DFT results

| crystal | symmetry | case | observed | theory | result |
|---|---|---|---|---|---|
| ZrTiO4 | P21/m | - | ZrTiO4 (orthorhombic, Pbcn): density 5.06 g/cm³ | DFT (PBEsol) | lattice constant a 6.194 Å; lattice constant b 3.849 Å; lattice constant c 9.369 Å; density 3.021 g/cm³; mean distance to the nearest neighbour 1.887 Å; β of the conventional cell 91.72 ° |
| monoclinic SnSi4C2Ge3 | #8 | Bi substitutional on Ge (BiGe) (site 3 of 3), substitution level 1/9 | - | r2SCAN meta-GGA | lattice constant a 12.28 Å; lattice constant b 3.729 Å; lattice constant c 9.046 Å; mean distance from the doped site to its 4 nearest neighbours 2.612 Å; change in volume per atom 2.544 % |
| trigonal CoNi2Si6 | #164 | - | - | DFT (PBE) | lattice constant a 3.803 Å; lattice constant c 9.413 Å; density 4.857 g/cm³; mean distance to the nearest neighbour 2.314 Å; shortest distance between two atoms 2.289 Å |
| tetragonal Sr2NiMoO6 (strontium nickel molybdate) | #87 | Fe substitutional on Ni (FeNi), substitution level 1/4 | - | DFT (PBEsol) | lattice constant a 5.497 Å; lattice constant c 7.893 Å; mean distance from the doped site to its 6 nearest neighbours 2.012 Å; change in volume per atom 0.555 % |
| hexagonal TaWSe4 | #187 | - | - | PBE+D3(BJ) | lattice constant a 3.353 Å; lattice constant c 12.70 Å |
| monoclinic ordered Ga0.5Al0.5N | #8 | Si substitutional on Al (SiAl) (site 2 of 3), substitution level 1/9 | - | DFT (PBEsol) | lattice constant a 11.58 Å; lattice constant b 3.149 Å; lattice constant c 7.481 Å; mean distance from the doped site to its 4 nearest neighbours 1.785 Å; change in volume per atom 0.514 % |
| cubic AgPdAl2 | #225 | - | - | DFT (PBE) | lattice constant a 6.269 Å |
| Ga2PAs | Cm | - | - | r2SCAN meta-GGA | lattice constant a 13.03 Å; lattice constant b 3.930 Å; lattice constant c 6.807 Å |
| Ge3SSeTe | Cm | Ag substituting for Ge (next to 3 Se and 3 Te), under -1.5% of biaxial strain in the (11-20) plane, 1 in 12 | - | DFT (PBE) | lattice constant a 6.841 Å; lattice constant b 4.003 Å; lattice constant c 10.26 Å; mean distance from the doped site to its 6 nearest neighbours 2.913 Å; change in volume per atom -0.725 % |
| rhombohedral CoPd | #166 | - | - | DFT (PBEsol) | lattice constant a 2.639 Å; lattice constant c 12.67 Å; density 10.78 g/cm³; mean distance to the nearest neighbour 2.604 Å; mean distance from Co to its 12 nearest neighbours 2.622 Å |
| HfO2 | Pca21 | La substituting for Hf, 1 in 8 | - | r2SCAN meta-GGA | lattice constant a 5.244 Å; lattice constant b 5.144 Å; lattice constant c 5.162 Å; mean distance from the doped site to its 7 nearest neighbours 2.418 Å; change in volume per atom 5.654 % |
| trigonal WSiC2 | #156 | Nb substitutional on W (NbW) (site 1 of 2), substitution level 1/8 | - | DFT (PBEsol) | lattice constant a 3.111 Å; lattice constant c 11.02 Å; mean distance from the doped site to its 4 nearest neighbours 2.094 Å; change in volume per atom 0.775 % |
| trigonal Se (elemental selenium) | #152 | substitutional As (AsSe), substitution level 1/27 | - | PBE+D3(BJ) | lattice constant a 4.036 Å; lattice constant c 5.109 Å; mean distance from the doped site to its 2 nearest neighbours 2.475 Å; change in volume per atom -2.168 % |
| KBe2BO3F2 | R32 | N substituting for O, 1 in 12 | - | DFT (PBEsol) | lattice constant a 4.442 Å; lattice constant c 18.86 Å; mean distance from the doped site to its nearest neighbour 1.436 Å; change in volume per atom 0.561 % |
| YSc4Al2N7 | Cm | - | - | r2SCAN meta-GGA | lattice constant a 10.66 Å; lattice constant b 3.197 Å; lattice constant c 9.335 Å |
| monoclinic Co6Pd | #12 | - | - | DFT (PBE) | lattice constant a 8.429 Å; lattice constant b 2.558 Å; lattice constant c 7.599 Å; density 9.360 g/cm³; mean distance to the nearest neighbour 2.475 Å; β of the conventional cell 95.08 ° |